Q: What does r2SCAN+rVV10 give for the (12-31) face of hexagonal SeO2 (space group P63/m)?
A: The surface energy σ is 0.41 J/m².